Calculated properties

1. C6HfNb3Ta2 (P4/mmm, tetragonal): HSE06 electronic DOS in a window of about ±0.4 eV centered on the Fermi energy 0.277 states/eV per atom
2. SiC (Imm2): AFQMC cohesive energy 5.945 eV/atom; vs lab value: SiC (phase not stated): cohesive energy = 6.15 eV per atom
3. BCaCuN (P4/nmm, tetragonal): PET-OMAD-S (machine-learned potential) frequency of the lowest Γ-point optical mode (negative values denote imaginary frequencies) 128.6 cm⁻¹
4. Hg2Mg2Se3Te (R3m, rhombohedral), -1% biaxial strain in the (11-20) plane: PBEsol frequency of the lowest Γ-point optical mode (negative values denote imaginary frequencies) 17.69 cm⁻¹
5. Mo3N4Ti (P-3m1, trigonal): HSE12s calculated E_gap 0.00 eV
6. CuY3Zn2 (P-3m1, trigonal): r²SCAN electronic DOS in a window of about ±0.2 eV centered on the Fermi energy 0.794 states/eV per atom, direction-averaged ωp 3.772 eV, in-plane Drude plasma frequency 3.966 eV, ωp ∥ c 3.351 eV, ⟨ρλ⟩ (orientational average) 15.02 10⁻¹⁶ Ω m², in-plane ρλ product 13.59 10⁻¹⁶ Ω m²
7. AlMgZr6 (P4/mmm, tetragonal): PBEsol (remark: doubtful) bulk resistivity at room temperature 70.7 micro-ohm cm
8. H6InMnV (P312, trigonal): PBEsol (remark: without LO-TO splitting) top zone-centre optical mode 1578 cm⁻¹